{"formula": "pristine TiN(100) compared to amorphous Si₃N₄ bearing NH₂ (4.3 nm⁻²) and NH (4.3 nm⁻²)", "case": "initial uptake of tris(acetylacetonato)iridium with no inhibitor, precursor at 10 Pa", "xc": "transition-state theory on r²SCAN+rVV10 (no better than guessing on published processes)", "remark": "this method missed its lab check on sticking probabilities; first steps on ideal surfaces, not a film's selectivity; one patch of a glass that a learned potential made; the slab has a lower form; this approach missed its lab check on selectivity; uptake on TiN(100) may be too high", "log10 of the uptake rate ratio, TiN(100) versus Si₃N₄, 150 °C": 16.5, "log10 of the uptake rate ratio, TiN(100) versus Si₃N₄, 250 °C": 14.7, "log10 of the uptake rate ratio, TiN(100) versus Si₃N₄, 350 °C": 13.5}